According to ωB97X-D3(BJ), the reactant complex of the gas-phase reaction MoH2Cp2 + Si(NH2)(OSiH3)3 → MoH2(NH2)Cp + Si(OSiH3)3(cyclo[CHCHCHCHCH]) (singlet; second reactant: a molecular model of an amino group on oxide; surface modeled: silicon oxynitride) has a Mo–C separation for the bond that undergoes scission in the reaction of 2.23 Å, a Mo-C Mayer bond order (bond broken by the reaction) of 2.44, a Si–N separation for the bond that undergoes scission in the reaction of 1.68 Å, a Si-N Mayer bond order (bond broken by the reaction) of 1.38, a d(Mo–N) for the bond formed by the reaction of 3.91 Å and a Mo–N Mayer BO (bond made in the reaction) of 0.00.
At the RPBE//rev-vdW-DF2 level, the reaction Al(iPr-amd)Cl* → AlCl* + iPr-amd* on Al/Cu-terminated η2-CuAl(001) (axes b < c < a) (iPr-amd: N,N'-diisopropylacetamidinate) (remark: DFT didn't follow the whole path) shows an activation energy (Ea) relative to the adsorbed reactant state of 1.16 eV.
At the r²SCAN on HSE06 geometries level, N on As's site next to Si on Ga's site in zinc-blende GaAs [F-43m] (charge 0, spin 1/2, about Cs symmetry, nucleus: N with 1 Si at 1.83 Å and 3 Ga at 2.14 to 2.16 Å, part of the defect, 1.83 Å from the atom with the most spin) (remark: this charge is never the stable one; probably depends on the cell's size) shows a quadrupolar coupling constant CQ for nitrogen-14 of 0.47 MHz and a Voronoi atomic spin population ρ of 0.066 electrons.
At the r2SCAN meta-GGA level, a Bi-on-B substitution in cubic boron arsenide [F4̄3m] (total magnetic moment 0 μB for q = +2 and 1 μB for q = +1) (remark: such energies were too low in their lab check) shows a vertical emission energy for radiative capture of an electron by the defect in charge state +2 of 1.04 eV, a vertical electron photoionization energy of the defect in charge state +1 of 1.19 eV, a vertical emission energy for radiative hole capture at charge state +1 of 0.18 eV and a vertical hole photoionization energy of the defect in charge state +2 of 0.34 eV.
At the rev-vdW-DF2 level, the reaction Zr(CH3)2Cp2* → Zr(CH3)Cp2* + CH3* on Si-terminated ZrSi2(021) (axes c < a < b) (remark: this method puts whole depositions too far uphill) shows a reaction energy with each species adsorbed separately of -1.23 eV.
At the optB88-vdW//rev-vdW-DF2 level, AlCl₃ adsorbed on Al-terminated Al₃Ti(110) precovered with 15.0 F per nm² (periodic surface cell of 1.4 square nanometres) (remark: the same calculation in rev-vdW-DF2 missed its lab check on clean surfaces; the surface itself rearranges; the layer rearranges into a lower form than its reference; an adsorbed state may be short-lived; may include a further rebuilding of the surface) shows an adsorption energy, with more negative values meaning stronger binding of -1.27 eV.
According to PBEsol ΔSCF on r²SCAN+rVV10 geometries, a C atom (in C11H24N3Zr; bonded to 3 H and N; one of 6 alike) of reacted ZrCp(NMe2)3 (turned into C11H24N3Zr (with H from the slab, on O)) on β-Si3N4(0001) with 6.0 OH and 6.0 NH per nm² (coverage 0.67 per nm²) (remark: its lab check passed, but had no case like this; the surface is metastable, as it has a lower form; other products may be lower) has a C 1s BE (vs. E_vac of the adsorbate-free surface, one-point calibration to experiment) of 290.61 eV.
According to ωB97M-V/SMD//B3LYP-D4, the first intermediate along the pathway for aqueous Ga–P cleavage by H₃PO₄ in GaP modeled as the Ga(OH)₂(H₂O)-PH₂ cluster (6 further explicit waters, etchant at 1 mol/L, a path on which the metal first binds the new group; at this point: with the bond whole and a new group other than water on the metal) has a Wiberg bond index (WBI) for the Ga-P bond to the departing group of 0.97, an IAO-derived charge of the gallium center of 1.07 e and a q_IAO(leaving P) of -0.20 e.
According to r²SCAN+rVV10, the etch step (*O)3Si(CH3) + HF(g) + H2O(g) → (*O)3SiF + CH4(g) + H2O(g) (HF replacing CH3, with H2O as the proton's relay) on (101) face of α-cristobalite SiO₂ carrying 4.9 Si-CH₃ per nm² (lateral cell size: 1.63 nm²) has a final-state length of the newly formed Si–F bond of 1.58 Å.
At the HSE06 hybrid DFT level, an Y-on-Zr substitution in HZO (HfZrO₄) [Pc] (polar orthorhombic phase, Hf and Zr in alternate (001) planes, charge +1, spin 1, about C1 symmetry, nucleus: Zr with 7 O at 2.08 to 2.19 Å, 2.13 Å from the atom with the most spin) (remark: a lower, rearranged state exists; the isotropic part is numerically unsure by about 3 MHz; the isotropic part lacks core polarization) shows a ⁹¹Zr isotropic hyperfine coupling constant of 8.22 MHz.
According to rev-vdW-DF2, the band of the As-H stretch of AsH2 bonded to Si (the higher in wavenumber of 2 such; one mode per cell) at the reacting site after the step AsH3(g) → AsH2* + H* (at the two atoms of one dimer (bare Si and bare Sn)) on clean Si(001)-2×1 (2.4 nm² cell) (remark: the product may have lower forms) has a harmonic vibrational frequency of 2055 1/cm.
According to r2SCAN meta-GGA, vacancy-mediated migration of Pt in niobium trialuminide (NbAl₃) [I4/mmm] (substituting for Al, as a complex with a vacant Al site) (remark: not checked against measurements) has an impurity–vacancy binding energy (positive if attractive) of -0.21 eV.